First-principles data

According to DD-RSH-CAM, Sr on Al's site in GaAlSb2 in P-4m2 (an ordered alloy) (remark: a further charge may be stable; this method missed its lab check) has an upper limit of the stable charge-state range of 0.00 e and a lowest charge state that is stable of -1 e.
At the HSE06 level, molybdenum interstitial embedded in the layer of an unsupported 2H-WS2 monolayer (remark: the same atoms are lower as another defect; not checked against measurements) shows a formation enthalpy of the neutral defect with respect to bcc Mo of 5.31 eV.
At the r²SCAN+rVV10 level, the reaction Si-O + H2 → Si-H + H-O of one molecule with one Si-O bond in amorphous SiO_x (x = 1.5) in a supercell of composition Si44O66 (at one 1.63 Å bond picked as typical, with the attacked Si bonded to 3 O and 1 Si, and the leaving O to 2 Si at an angle of 146° to the bond) (remark: this method missed its lab check on reaction energies; the glass is a bond-switching model) shows a change in Gibbs free energy on reaction at 1 bar per gaseous species and 25 °C of 2.20 eV, a change in Gibbs free energy on reaction at 1 bar per gaseous species and 400 °C of 2.67 eV and a change in Gibbs free energy on reaction at 1 bar per gaseous species and 900 °C of 3.30 eV.
According to HSE06+rVV10 on r²SCAN+rVV10 geometries, Ga adatom on free-standing 1H-WSe2 monolayer with a WSe_3 vacancy cut from the upper face, one W removed with three of its Se neighbours (where it lands from above, in a periodic sheet of 77 atoms) has a highest occupied molecular orbital (HOMO) energy with respect to the vacuum on the atom's side of the sheet of -5.14 eV and a LUMO energy relative to the vacuum level on the atom's side of -4.34 eV.
According to HSE06 on r²SCAN geometries, an O atom (bonded to 2 In and 2 Zn; to 2 In and 3 Zn without the defect; 3.80 Å from the defect) at interstitial H (charge -1; as H on metal; nearest metals Zn at 1.7 Å, In at 1.9 Å, Zn at 2.9 Å, Zn at 3.3 Å and Zn at 3.4 Å) in a-In-Zn-O (cation ratio In:Zn = 1:1) (remark: such values missed their lab check; a learned potential made the glass; usually not the lowest form at this charge; includes a lasting rearrangement of the glass) has a C_Q(¹⁷O) of 1.95 MHz.
At the G0W0@ωB97X-D3(BJ)//ωB97X-D3(BJ) level, gaseous GaMe2(SH) (name: dimethyl(sulfanyl)gallium) shows a BE of occupied level 1 (levels counted from the highest, degeneracies grouped) of 9.7 eV.
According to ωB97X-D3(BJ), an intermediate of the gas-phase reaction Hf(CH3O)3Cp + cyclo[NHSiH2NHSiH2] → Hf(NHSiH2NHSiH2OCH3)(CH3O)2Cp (singlet, with both the old and the new bonds, off the path; second reactant: a molecular model of a silazane ring of two Si; surface modeled: silicon nitride) has a Hirshfeld charge of the first reactant fragment of 0.14 e.
At the RPBE//rev-vdW-DF2 level, the reaction AlH3(N(CH3)3)* → AlH3* + N(CH3)3* on Al/Rh-terminated RhAl(110) precovered with 15.8 Rh per nm² (1.01 nm² cell) (remark: only an estimate, as no saddle converged) shows an E_TS relative to the gas-phase reactant of -0.57 eV.
According to r²SCAN ΔSCF on r²SCAN+rVV10 geometries, a Br atom (bonded to 4 Ta of the surface) of reacted HBr (split into Br (on Ta) and H (on Ta)) on clean Ta(110) surface (coverage 0.81 per nm²) (remark: not checked against measurements; other products may be lower) has a ΔBE(Br 3d5/2) vs. Br bonded to H in HBr(g) (adsorbate-free surface work function Φ added) of -2.37 eV, a Br 3d5/2 BE shift, initial-state part (adsorbate-free surface WF added, reference: Br bonded to H in gas-phase HBr) of 1.51 eV and a Br 3d5/2 BE shift due to final-state effects, referenced to Br bound to H in HBr vapor (WF of the adsorbate-free surface added to the BE) of -3.88 eV.
According to r²SCAN+rVV10//rev-vdW-DF2, the reaction Ir(C2H4)2(Cp)* → Ir(C2H4)(Cp)* + C2H4* on Si-terminated IrSi(011) (axes b < a < c) (remark: the same calculation in rev-vdW-DF2 missed its lab check; the saddle has no imaginary mode on a rigid slab) has a forward activation barrier from the adsorbed reactant of 0.90 eV and an E_TS relative to the gas-phase reactant of -1.33 eV.
According to ωB97M-V//r²SCAN+rVV10, TaCl5 adsorbed on hydroxylated wurtzite ZnO(10-10), with 3.0 terminal OH, 3.0 bridging OH and 3.0 H2O per nm² (coverage 0.75 per nm², intact) (remark: not checked against measurements; a bond of the surface opens) has an E_ad (negative values indicate attraction to the surface) of -2.77 eV.
At the HSE06 level, adjacent substitutional niobium (on the molybdenum site) and carbon (on the sulfur site) in free-standing monolayer 2H-MoS2 (remark: such sites, shapes and spins missed their lab check) shows a total spin magnetization for charge state +1 of 0.0 Bohr magnetons, a minimum Nb–C distance for defect charge +1 of 2.17 angstrom, a Bader charge of the Nb atom in charge state +1 of 1.78 e, a minimum C–Mo distance for defect charge +1 of 1.95 angstrom, a Bader charge of the C atom in charge state +1 of -0.94 e and a total spin magnetization for charge state 0 of 1 Bohr magnetons.
According to r²SCAN, Si-doped GaP (F-43m, 3.9×10²⁰ cm⁻³, 1.56% of P sites substituted) (periodic array of neutral dopants, at the undoped r2SCAN lattice, no spin-orbit coupling) (remark: the same calculation in HSE06 missed its lab check) has a hole Drude effective mass of 0.479 m_e and a bare free-carrier plasmon energy of 1.05 eV.
At the RPBE on r²SCAN geometries level, Sn impurity in Pd2Si in P-62m (rich limits set by the pure elements or spontaneous vacancies, ignoring other compounds) (remark: the same calculation in r2SCAN missed its lab check; this route is in doubt) shows an equilibrium activation energy Q for diffusion via Pd vacancies in the Pd-rich limit, measured from its lowest-energy site of 5.15 eV and an activation energy for Pd-vacancy-mediated diffusion at equilibrium under Si-rich conditions, referenced to the most stable site of 1.34 eV.
According to RPBE, Ti at the Σ5 symmetric tilt grain boundary with [001] tilt axis and (210) GB plane in bcc W (one solute atom per 0.90 nm²) (remark: only its sign in r2SCAN was checked against measurements) has a change in Griffith work of interfacial separation per solute atom (Rice-Wang, negative if embrittling), solute kept at the site where cleavage finds it of -0.14 eV.
According to r²SCAN, an O atom (bonded to 4 Zn; 1.68 Å from the defect) at interstitial H (charge +1; as a hydroxyl; nearest metals Zn at 2.3 Å, Zn at 2.4 Å, Zn at 2.4 Å, Ga at 2.6 Å and Zn at 3.1 Å) in amorphous Ga-Zn oxide (Ga:Zn = 1:5) (remark: not checked against measurements; a learned potential made the glass; includes a lasting rearrangement of the glass; without the cell's charged background, about 0.2 eV higher per unit of positive charge; with the core hole its sign may differ) has an O 1s XPS binding energy shift (initial-state approximation) referenced to the mean of all O sites in the defect-free film of 0.10 eV and an O 1s binding energy shift in the initial-state approximation, relative to the same atom without the defect of 0.64 eV.